La2H5 (space group R-3m), wavelength: 633, thickness: 10 | r2SCAN+rVV10, from the optical spectrum | plasma energy of the free electrons 2.14 eV
Ca1 Pd1 Sn1 (space group Pnma, no. 62) | r2SCAN, from the optical spectrum | plasma energy of the free electrons 3.89 eV